Simulation summary

Within r2SCAN, InAl3N4 (Cm) (+1.5% uniaxial strain along [010]) is found to have a longest center-to-vertex distance in the N coordination polyhedron of 2.126 Å and an average transverse strain of -0.382 %. Within PBEsol, ZrSSe (C2) is found to have a volume per atom of 23.9 Å^3/atom.